Simulation summary

r2SCAN run on BiIn2RuO8 in Cmmm finished: shortest Ru–O bond length = 1.88 Å, shortest Bi–O bond length = 2.07 Å, shortest In–O bond length = 2.11 Å
r2SCAN run on Ta2FeCo3 intermetallic in R-3m finished: N(EF) with SOC = 1.00 per eV per atom, cohesive energy with SOC = 5.69 eV per atom
r2SCAN run on LaMgNi2Zn2 intermetallic in P-3m1 finished: (ρλ)_max (worst transport axis) = 29.7 ×10⁻¹⁶ Ω m²
r2SCAN run on scandium zirconium nickel antimonide (ScZrNi2Sb2) in I-42d finished: N(EF) with SOC = 0.40 per eV per atom
r2SCAN run on cuspidine-type La4Ga2O9 finished: stiffness coefficient c46 = 1.3 GPa
r2SCAN run on MgHfZn2 in P4/mmm finished: calculated Eg = 0.0 eV
r2SCAN run on Zr4Pd2In5 intermetallic in P2/m finished: occupation n_5p per In atom = 2.2, mean energy of the filled indium 5p states measured from the Fermi level = -2.84 eV
r2SCAN run on Ti2Zn3 intermetallic in I4/mmm finished: site-averaged Ti spin moment (incl. induced contributions) = 0.92 μ_B
r2SCAN run on Ir2TaAl intermetallic in I4/mmm finished: cell volume per atom = 15 Å³/atom
r2SCAN run on IrPSe in Pbca, 193Ir Mössbauer effect finished: chemical isomer shift of Ir relative to iridium metal = 0.04 mm/s
r2SCAN run on BaIn5 intermetallic in Cmmm finished: mean atoms-in-molecules (AIM) basin volume for Ba = 27.4 Å³, mean atoms-in-molecules (AIM) basin volume for In = 29.9 Å³
r2SCAN+rVV10 run on C13H19AlCl2N2 in C2/c finished: conduction-band density-of-states effective mass = 14 mₑ, Nc at 300 K = 1.3e+21 cm^-3, E_CB2 − E_CB1 = 0.00 eV, valence-band hole effective mass = 23 mₑ, density-of-states mass md* for holes = 16 mₑ, effective valence band density of states (300 K) = 1.7e+21 cm^-3